First-principles data

Within PBEsol on HSE06 geometries, Ti_B in cubic boron nitride [F-43m] (charge 0, spin 1/2, about D2d symmetry, nucleus: B with 4 N at 1.56 to 1.57 Å, 3.61 Å from the atom with the most spin, mean of 4 alike) is found to have a ¹¹B isotropic HFCC of 0.24 MHz, an A_dip(¹¹B) (A∥ = A_iso + 2A_dip) of 0.58 MHz, an e²qQ/h for ¹¹B of -0.05 MHz and a net spin within the atom's Voronoi cell of 0.000 electrons.